rhombohedral Co2Fe2Ni(11-20) (space group R3m, rhombohedral), film thickness 6.2 Å; HSE12s; density of states within about 0.2 eV of the Fermi level: 0.240 states/eV per atom; spin polarisation near the Fermi level: 18.53 %; largest spin moment on one atom: 3.529 μB
trigonal S3Se5Sn2Zr2 (space group P3m1, trigonal); HISS; theoretical widest gap near the Fermi level: 1.328 eV; theoretical gap between filled and empty levels: 1.328 eV
monoclinic Cd4Pd2Y3 (space group C2/m, monoclinic); PET-OMAD-S (machine-learned potential) (remark: doubtful: it relaxed to a cell whose proportions differ from the given one's by over 8%); formation energy: -0.54 eV per atom
tetragonal Na2RaS4Si (space group I-42m, tetragonal); HSE12s; onset of strong absorption (10 per μm): 5.027 eV; reflectance at 589 nm: 13.35 %; refractive index at 589 nm: 2.152; extinction coefficient at 589 nm: 0.000; refractive index at 193 nm: 2.617; extinction coefficient at 193 nm: 1.433
FePt3 (space group P4/mmm), Ni substituting for Fe, 1 in 8; hybrid DFT (HSE06); density of states within about 0.4 eV of the Fermi level: 0.479 states/eV per atom; spin polarisation near the Fermi level: -0.77 %; net spin moment of the cell: 4.378 μB; largest spin moment on one atom: 3.901 μB
monoclinic AgAu8Pd2(1 1 0) (space group C2/m, monoclinic), film thickness 7.8 Å; optB88-vdW; work function: 5.03 eV
rhombohedral Al2Co3Mo3(10-10) (space group R32, rhombohedral), film thickness 10.0 Å; HSE12s (remark: doubtful: it includes the strain energy of another functional's geometry); surface energy: 2.38 J/m²
orthorhombic HgSeTeZn(1 0 0) (space group Pmn21, orthorhombic), film thickness 4.3 Å; DFT (r2SCAN); ionization potential: 5.66 eV